Simulation summary

- TaV2C2 (P63/mmc), no spin: DFT (r2SCAN) E$_f$ -0.54 eV atom⁻¹
- cubic Li$_2$BeB (F-43m): DFT-PBE E$_f$ 0.20 eV atom⁻¹
- orthorhombic La$_2$(CO$_3$)$_3$ (Amm2): DFT-PBE E$_f$ -2.27 eV atom⁻¹ [experimental value: La2(CO3)3 (phase not stated): formation enthalpy = -750.9 kcal/mol, or -2.326 eV/atom (298 K)]
- rhombohedral NaYb(CO$_3$)$_2$ (R-3): DFT (r2SCAN) E$_f$ -2.17 eV atom⁻¹